Compound  Space group  Case  Theory  E_vac − E_F [eV]
PdAuSn  I4mm  (110) facet, slab thickness = 12.5 Å  PBEsol  4.7
Ta6CrRu  I4/mmm  (100) facet, slab thickness = 6.7 Å  r2SCAN+rVV10  4.8